TiHf2C3 (P-3m1, #164) was studied in DFT (PBEsol), where its basal-plane resistivity scaling figure of merit (ρ_0λ) equals 26.39 10⁻¹⁶ Ω m², its c-axis resistivity scaling figure of merit (ρ_0λ) equals 22.97 10⁻¹⁶ Ω m², its Poisson's ratio (Hill) equals 0.206, its longitudinal sound velocity v_l (polycrystalline) equals 6.826 km/s, its speed of sound (shear waves, polycrystal) equals 4.152 km/s and its Debye temperature (elastic) equals 605.7 K. TaHf2C2N (P-3m1, #164) was studied in DFT (PBEsol), where its basal-plane resistivity scaling figure of merit (ρ_0λ) equals 10.11 10⁻¹⁶ Ω m², its c-axis resistivity scaling figure of merit (ρ_0λ) equals 16.66 10⁻¹⁶ Ω m², its Poisson's ratio (Hill) equals 0.215, its longitudinal sound velocity v_l (polycrystalline) equals 6.351 km/s, its speed of sound (shear waves, polycrystal) equals 3.827 km/s and its Debye temperature (elastic) equals 557.9 K. fcc Ir (Fm-3m, #225) ((001)-plane biaxial strain: +3%) was studied in DFT (PBEsol), where its basal-plane resistivity scaling figure of merit (ρ_0λ) equals 3.601 10⁻¹⁶ Ω m², its c-axis resistivity scaling figure of merit (ρ_0λ) equals 4.094 10⁻¹⁶ Ω m², its energy relative to the unstrained structure equals 50.94 meV per atom and its average in-plane stress (tensile positive) equals 18.07 GPa. Within DFT (PBEsol), MoP (P-6m2) is found to have a basal-plane resistivity scaling figure of merit (ρ_0λ) of 12.31 10⁻¹⁶ Ω m² and a c-axis resistivity scaling figure of merit (ρ_0λ) of 8.870 10⁻¹⁶ Ω m². Within DFT (PBEsol), 4H-Ag (P63/mmc) is found to have a basal-plane resistivity scaling figure of merit (ρ_0λ) of 8.425 10⁻¹⁶ Ω m² and a c-axis resistivity scaling figure of merit (ρ_0λ) of 8.766 10⁻¹⁶ Ω m². fcc Pd ([001] axis strained by +2.4%, remaining dimensions unchanged) was studied in DFT (PBE), where its basal-plane resistivity scaling figure of merit (ρ_0λ) equals 4.417 10⁻¹⁶ Ω m², its c-axis resistivity scaling figure of merit (ρ_0λ) equals 4.379 10⁻¹⁶ Ω m², its energy relative to the unstrained structure equals 5.988 meV per atom and its axial stress under uniaxial loading (tensile positive) equals 4.567 GPa. hexagonal close-packed Ti ((0001)-plane biaxial strain: -2.4%) was studied in DFT (PBE), where its basal-plane resistivity scaling figure of merit (ρ_0λ) equals 13.73 10⁻¹⁶ Ω m², its c-axis resistivity scaling figure of merit (ρ_0λ) equals 9.746 10⁻¹⁶ Ω m², its energy relative to the unstrained structure equals 12.76 meV per atom and its average in-plane stress (tensile positive) equals -5.006 GPa. hexagonal PdTe (-2.4% uniaxial deformation along [0001]) was studied in DFT (PBEsol), where its basal-plane resistivity scaling figure of merit (ρ_0λ) equals 11.31 10⁻¹⁶ Ω m², its c-axis resistivity scaling figure of merit (ρ_0λ) equals 6.820 10⁻¹⁶ Ω m², its energy relative to the unstrained structure equals 4.864 meV per atom and its axial stress under uniaxial loading (tensile positive) equals -3.096 GPa. WMoCAl (P3m1, #156) (at the lattice parameters of WMoCSi) was studied in DFT (r2SCAN), where its basal-plane resistivity scaling figure of merit (ρ_0λ) equals 10.05 10⁻¹⁶ Ω m² and its c-axis resistivity scaling figure of merit (ρ_0λ) equals 20.12 10⁻¹⁶ Ω m². Within DFT (r2SCAN), AlB2-type VB2 (P6/mmm) (at 5 GPa) is found to have a basal-plane resistivity scaling figure of merit (ρ_0λ) of 7.827 10⁻¹⁶ Ω m² and a c-axis resistivity scaling figure of merit (ρ_0λ) of 6.114 10⁻¹⁶ Ω m². Within DFT (PBEsol), TaWN2 (P3m1, #156) is found to have a basal-plane resistivity scaling figure of merit (ρ_0λ) of 8.648 10⁻¹⁶ Ω m² and a c-axis resistivity scaling figure of merit (ρ_0λ) of 10.94 10⁻¹⁶ Ω m². B2 LaMg (+1% uniaxial deformation along [001]) was studied in DFT (PBEsol), where its basal-plane resistivity scaling figure of merit (ρ_0λ) equals 14.45 10⁻¹⁶ Ω m², its c-axis resistivity scaling figure of merit (ρ_0λ) equals 14.57 10⁻¹⁶ Ω m², its energy relative to the unstrained structure equals 0.221 meV per atom and its axial stress under uniaxial loading (tensile positive) equals 0.229 GPa. AlNb (I41/amd, #141) was studied in DFT (r2SCAN), where its basal-plane resistivity scaling figure of merit (ρ_0λ) equals 18.00 10⁻¹⁶ Ω m² and its c-axis resistivity scaling figure of merit (ρ_0λ) equals 8.315 10⁻¹⁶ Ω m². Mo (Im-3m) (-1.6% biaxial strain in the (001) plane) was studied in PW91, where its basal-plane resistivity scaling figure of merit (ρ_0λ) equals 5.834 10⁻¹⁶ Ω m², its c-axis resistivity scaling figure of merit (ρ_0λ) equals 5.787 10⁻¹⁶ Ω m², its energy relative to the unstrained structure equals 14.66 meV per atom and its average in-plane stress (tensile positive) equals -8.874 GPa. Within DFT (PBE), rock-salt TiN (Fm-3m) (+3.6% uniaxial strain along [001], other dimensions held) is found to have a basal-plane resistivity scaling figure of merit (ρ_0λ) of 6.056 10⁻¹⁶ Ω m², a c-axis resistivity scaling figure of merit (ρ_0λ) of 6.321 10⁻¹⁶ Ω m², an energy relative to the unstrained structure of 19.89 meV per atom and an axial stress under uniaxial loading (tensile positive) of 16.99 GPa. Within DFT (r2SCAN), rock-salt YS (Fm-3m, #225) ((001)-plane biaxial strain: +1.6%) is found to have a basal-plane resistivity scaling figure of merit (ρ_0λ) of 10.38 10⁻¹⁶ Ω m², a c-axis resistivity scaling figure of merit (ρ_0λ) of 9.755 10⁻¹⁶ Ω m², an energy relative to the unstrained structure of 8.495 meV per atom and an average in-plane stress (tensile positive) of 3.814 GPa.